Simulation summary

F on O's site in a stack of amorphous HfO2 between TiN(001) electrodes with 5.2 more O per nm², 9.5 Å from the electrode's outer plane at interface 1, in the amorphous HfO2, at a site bonded to 4 Hf, 8.6×10¹³ per cm²
functional: LAK
remark: one site in one model
defect charge q for the Fermi level at that of the electrode: 1 e
Bader charge transfer from defect to electrode, in electrons gained by the electrode: 0.35
Bader charge of the F atom: -0.83 e

O_i in a stack of amorphous SiO2 between Ru(0001) electrodes at 1.1 excess O per square nanometre, interface 1, 5.8 Å from the electrode's outermost plane, within the amorphous SiO2, 10.5×10¹³ per cm²
functional: DFT-r2SCAN
remark: one site in one model
defect charge q for the Fermi level at that of the electrode: -1 e
Bader charge transfer from defect to electrode, in electrons gained by the electrode: -0.53
Bader charge of the O atom: -0.90 e
length of the shortest bond formed by the O atom, with Si: 1.65 Å

Al at Zr's lattice site in an m-ZrO2(010) stack between TiN(001) electrodes, excess O 5.5 nm⁻², distance to the outermost electrode plane 5.9 Å, interface 1, in ZrO2 (monoclinic), coordination 7 O, sheet density 9.2×10¹³ cm⁻²
functional: LAK
remark: one site in one model
defect charge q for the Fermi level at that of the electrode: -1 e
Bader charge transfer from defect to electrode, in electrons gained by the electrode: -0.38
Bader charge of the Al atom: 2.60 e

Al on Si's site in a stack of amorphous SiO2 between Mo(110) electrodes with 1.8 more O per nm², 9.2 Å from the electrode's outer plane at interface 1, in the amorphous SiO2, at a site bonded to 4 O, 8.9×10¹³ per cm²
functional: DFT-r2SCAN
remark: one site in one model
defect charge q for the Fermi level at that of the electrode: -1 e
Bader charge transfer from defect to electrode, in electrons gained by the electrode: -0.38
Bader charge of the Al atom: 2.60 e
length of the shortest bond formed by the Al atom, with O: 1.71 Å

C_O in orthorhombic Hf0.5Zr0.5O2 between TiN(111) electrodes with 5.6 extra O per nm², (2 Hf, 1 Zr)-coordinated site in the orthorhombic Hf0.5Zr0.5O2 film, 6.7 Å off the outer plane of electrode atoms at interface no. 1, 6.3×10¹³ defects per cm²
functional: DFT-r2SCAN
remark: one site in one model; the oxide holds a little charge at the Fermi level
defect charge q for the Fermi level at that of the electrode: -2 e

F in place of O in the a-HfO2 stack between Ti3AlC(001) electrodes, interface #1, 8.6 Å from the electrode's outermost atomic layer, in amorphous HfO2, CN = 3 (Hf), 7.2×10¹³/cm²
functional: DFT-HSE06
remark: one site in one model; run without spin
defect charge q for the Fermi level at that of the electrode: 1 e
Bader charge transfer from defect to electrode, in electrons gained by the electrode: 0.12
length of the shortest bond formed by the F atom, with Hf: 2.15 Å
Bader charge of the F atom: -0.82 e